Calculated properties

1. diffusion of the pair of substitutional Si and a vacancy on Rh sites along the Σ5 (310)[001] symmetric tilt grain boundary in CsCl-type RhAl: RPBE (remark: not checked against measurements) segregation energy relative to the same defect in bulk RhAl (negative = favourable) -2.33 eV